Calculated properties

r²SCAN+SOC run on Zr4Pd3PtIn8 (I4/mmm) (remark: doubtful: it includes the strain energy of another functional's geometry) finished: energy relative to the composition-weighted average of ZrPdIn2 and ZrPtIn2 in their P4/mmm forms = -3.232 meV per atom
r²SCAN-L run on Zr2PdPtIn4 (P4/mmm) (remark: doubtful: it includes the strain energy of another functional's geometry) finished: energy relative to the composition-weighted average of ZrPdIn2 and ZrPtIn2 in their P4/mmm forms = -6.333 meV per atom